Computed values

Within DFT (LDA), InSc₃YN₅ [Cmcm, no. 63] (remark: doubtful: it includes the strain energy of another functional's geometry) is found to have an energy relative to the ordered I4mm structure of 3.998 meV atom⁻¹.
Within DFT-r2SCAN, Ca₄PSbO [Cmcm, no. 63] (Amm2 ordering, 78% unlike pairs) (remark: doubtful: it includes the strain energy of another functional's geometry) is found to have an energy relative to the ordered I4mm structure of 17.43 meV atom⁻¹.